| compound | space group | system | method | result |
|---|---|---|---|---|
| rhombohedral Ca2LaN2 (11-20) surface | R-3m | 3.7 Å slab | r2SCAN meta-GGA | mean distance to the nearest neighbour 2.240 Å; distance between the film's outermost nuclei 1.919 Å; shortest distance between two atoms 2.199 Å |
| cubic SiTa (001) surface | P2_13 | 10.0 Å slab | r2SCAN meta-GGA | mean distance to the nearest neighbour 2.584 Å; distance between the film's outermost nuclei 8.281 Å; shortest distance between two atoms 2.559 Å |
| SrSb2 | P21/m | (010) surface, 6.5 Å film | GGA-PBEsol | mean distance to the nearest neighbour 3.018 Å; distance between the film's outermost nuclei 4.674 Å; shortest distance between two atoms 2.831 Å |
| tetragonal SeTa2 | P4/nmm | nanosheet, layer count 3 | r²SCAN+D3(BJ) | mean distance to the nearest neighbour 2.720 Å; height between the outermost atoms 27.02 Å; mean spacing of the layers 9.904 Å |